We ran an independent-particle absorption spectrum (r2SCAN, shifted to HSE06's gap) on rubidium rhenium oxide (Rb₃ReO₅) [P1̄, No. 2] (gap: HSE06, wavelength: 589, thickness: 500) and found that its calculated absorption onset offset E_onset − Eg is 0.01 eV, its RI at 589 nm is 1.79 and its refractive-index anisotropy at 589 nm is 0.094. We ran an independent-particle absorption spectrum (r2SCAN, shifted to HSE06's gap) on cesium auride [Fm3̄m, No. 225] and found that its calculated absorption onset offset E_onset − Eg is 0.00 eV, its refractive-index anisotropy at 589 nm is 0.000 and its RI at 589 nm is 2.31. When Si₁₃F₄₂ [Pm, No. 6] is calculated with an independent-particle absorption spectrum (r2SCAN, shifted to HSE06's gap), the calculated absorption onset offset E_onset − Eg is 0.00 eV, the refractive-index anisotropy at 589 nm is 0.204 and the RI at 589 nm is 1.37. We ran an independent-particle absorption spectrum (r2SCAN+rVV10, shifted to HSE06's gap) on Mo16S31 [R3m] (gap: HSE06, wavelength: 589, thickness: 500) and found that its calculated absorption onset offset E_onset − Eg is 0.10 eV, its RI at 589 nm is 4.04 and its refractive-index anisotropy at 589 nm is 1.294. We ran an independent-particle absorption spectrum (r2SCAN, shifted to HSE06's gap) on sodium scandium titanium oxide (NaScTi₁₅O₃₂) [Pmm2, No. 25] (gap: HSE06, wavelength: 589, thickness: 500) and found that its calculated absorption onset offset E_onset − Eg is 0.04 eV, its RI at 589 nm is 2.03 and its refractive-index anisotropy at 589 nm is 0.408. We ran an independent-particle absorption spectrum (r2SCAN, shifted to HSE06's gap) on Li6Zn2In4Ga8Se12S5 [P-3m1] and found that its calculated absorption onset offset E_onset − Eg is 0.54 eV, its refractive-index anisotropy at 589 nm is 0.011 and its RI at 589 nm is 2.77. We ran an independent-particle absorption spectrum (r2SCAN, shifted to HSE06+D3's gap) on CaGa₂Te₂S₂ [R3̄m, No. 166] and found that its calculated absorption onset offset E_onset − Eg is 0.22 eV. When In₂GaSiS₃ [P3̄m1, No. 164] is calculated with an independent-particle absorption spectrum (r2SCAN, shifted to HSE06's gap), the calculated absorption onset offset E_onset − Eg is 0.43 eV, the refractive-index anisotropy at 589 nm is 0.192 and the RI at 589 nm is 2.92. We ran an independent-particle absorption spectrum (r2SCAN, shifted to HSE06's gap) on alpha-mercurous molybdate and found that its calculated absorption onset offset E_onset − Eg is 0.15 eV, its refractive-index anisotropy at 589 nm is 0.645 and its RI at 589 nm is 2.56. We ran an independent-particle absorption spectrum (r2SCAN+rVV10, shifted to HSE06's gap) on DyHS [P6₃/mmc, No. 194] (remark: 4f levels left out) and found that its calculated absorption onset offset E_onset − Eg is 0.08 eV, its refractive-index anisotropy at 589 nm is 0.126 and its RI at 589 nm is 2.76. When CuSbTeSe [P2₁/m, No. 11] is calculated with an independent-particle absorption spectrum (r2SCAN, shifted to HSE06's gap), the calculated absorption onset offset E_onset − Eg is 0.23 eV, the refractive-index anisotropy at 589 nm is 0.548 and the RI at 589 nm is 4.90. When the Rb-K-Cd-Sn compound RbKCdSn [Pmmn, No. 59] (gap: HSE06, wavelength: 589, thickness: 30) is calculated with an independent-particle absorption spectrum (r2SCAN, shifted to HSE06's gap), the calculated absorption onset offset E_onset − Eg is 0.31 eV, the RI at 589 nm is 4.05 and the refractive-index anisotropy at 589 nm is 2.406.